Simulation summary

Stillinger-Weber (force field) predicts that ordered HgS0.5Se0.5 (P3m1, No. 156) has a C44 of 19.13 GPa. MACE-MPA-0 (machine-learned potential) predicts that Hf2CaBaO6 (P4/mmm, No. 123) has a C44 of 66.02 GPa, a Poisson's ratio ν_H in the Hill approximation of 0.275, a polycrystalline longitudinal elastic wave velocity v_l of 6.184 km s⁻¹, a polycrystalline shear wave velocity of 3.444 km s⁻¹ and a Debye temperature derived from elastic moduli of 470.2 K.